Simulation summary

formula  symmetry  theory  result
monoclinic La₄SbAsSe₂  P2/m  r²SCAN+rVV10  interband contribution to ε2 at 0.5 eV 7.4; interband contribution to ε2 at 0.75 eV 2.8; interband contribution to ε2 at 1 eV 1.2; interband contribution to ε2 at 1.25 eV 0.71; interband contribution to ε2 at 1.5 eV 0.59; interband contribution to ε2 at 2 eV 3.3
Ca2Bi  I4/mmm  r²SCAN+rVV10  density of states effective mass for electrons 1.3 m0; effective density of states for electrons at T = 300 K 3.8e+19 cm^-3; energy distance from the lowest conduction band to the next 0.30 eV; hole effective mass 1.4 m0; hole density-of-states effective mass 3.0 m0; effective valence band density of states (300 K) 1.3e+20 cm^-3
orthorhombic C₆H₁₃ClN₂  Cmc2₁  r²SCAN+rVV10  me* along a 1.1 m0; electron effective mass me* along the c direction 1.6 m0; conduction-band effective mass along b 1.8 m0
tetragonal SrY₂Ag  P4mm  r2SCAN  interband contribution to ε2 at 3 eV 6.7; interband contribution to ε2 at 5 eV 3.9
V4ZnAsN2  P-6m2  r2SCAN  magnitude of the As quadrupole coupling constant 83.8 MHz; max. NQR freq. (As) 42.1 MHz; nitrogen electric field gradient (Vzz) 0.27 ×10²¹ V/m²; asymmetry parameter η of the N EFG tensor 0.33; magnitude of the N quadrupole coupling constant 0.134 MHz; max. NQR freq. (N) 0.111 MHz
cubic Zn₄GaSn  F4̄3m  r2SCAN  calculated band gap including spin-orbit coupling 0.00 eV
orthorhombic Ti₂NbSi₆  C222  r2SCAN  bulk modulus 162 GPa
Y4Ru3Rh  P4/mmm  r2SCAN  σ_abs/V for a small spherical nanoparticle in water at λ = 400–700 nm 20 μm²/μm³; σ_abs/V for a small spherical nanoparticle in water at λ = 700–1350 nm 8.1 μm²/μm³
orthorhombic PdPtB  Pmn2₁  r2SCAN  E_f -0.30 eV atom⁻¹
Sr6RhCu  P-31c  r2SCAN  strontium electric field gradient (Vzz) -5.43 ×10²¹ V/m²; asymmetry parameter η of the Sr EFG tensor 0.19; magnitude of the Sr quadrupole coupling constant 40.0 MHz; max. NQR freq. (Sr) 6.65 MHz; rhodium electric field gradient (Vzz) 0.77 ×10²¹ V/m²; asymmetry parameter η of the Rh EFG tensor 0.00
rhombohedral ordered Cs₀.₅Rb₀.₅GaBr₄  R3̄  r²SCAN+rVV10  density of states effective mass for electrons 0.53 m0; effective density of states for electrons at T = 300 K 9.8e+18 cm^-3; energy distance from the lowest conduction band to the next 0.41 eV; hole effective mass 7.2 m0; hole density-of-states effective mass 9.0 m0; effective valence band density of states (300 K) 6.7e+20 cm^-3
CsTeF5  Pnma  r2SCAN  band gap pressure coefficient -48.7 meV/GPa; calculated change in band gap per unit volumetric strain 0.60 eV; calculated derivative of the smallest direct gap with respect to ln V 0.60 eV; bulk modulus B 12.3 GPa